bare Mo(110), surface Mo atom (bonded to 10 Mo, and to 2 C and Co of the adsorbate; 0.2 Å above the adsorbate-free surface's top heavy atom; one of 3 alike) beside intact adsorbed CoCp2, coverage 0.89 per nm² by RPBE ΔSCF on r2SCAN+rVV10 geometries (remark: its lab check passed, but had no case like this; partly dissociated, with a bond stretched by over 18%) -> Mo 3d5/2 core-level binding energy relative to E_F (calibrated against one experimental peak) 227.78 eV, Mo 3d5/2 chemical shift referenced to the substrate's own Mo 3d5/2 line -0.11 eV